{"formula": "amorphous SiO2 surface bearing 4.1 OH groups per nm²", "case": "tetraisopropoxohafnium adsorbed on a full inhibitor layer of (dimethylamino)trimethylsilane (bound by SiMe3(NMe2) + H* → SiC3H9* + C2H7N; 2.8 per nm²), 1.45 nm² surface unit cell", "xc": "transition-state theory on HSE06-D3(BJ)//r²SCAN+rVV10", "remark": "not checked against measurements; one patch of a glass that a learned potential made; the slab has a lower form; with estimated vibrations", "k_B T² d ln k_des/dT for molecular desorption at 250 °C [eV]": 0.80, "log10 k_des (k_des in s⁻¹) for desorption of the intact molecule at 150 °C": 10.3, "log10 k_des (k_des in s⁻¹) for desorption of the intact molecule at 250 °C": 12.2}